Simulation summary

According to GGA-PBE, GaBP2 (R3m) (-1.6% biaxial strain in the (0001) plane) has a mean atomic volume of 15.7 Å3/atom.
According to DFT-LDA, MgZnGa4O8 (magnesium zinc gallium oxide) (F-43m) has a hole conductivity effective mass (directional harmonic mean) of 2.157 m₀.
According to r²SCAN, LiAgB2C2 (P-3m1) (remark: doubtful: it includes the strain energy of another functional's geometry) has an E_f of -0.06 eV per atom.
At the PET-OMat-S (machine-learned potential) level, Ta4WMo3N8 (tantalum tungsten molybdenum nitride) (C2/m) (+1.5% biaxial strain in the (010) plane) shows a mean atomic volume of 10.7 Å3/atom.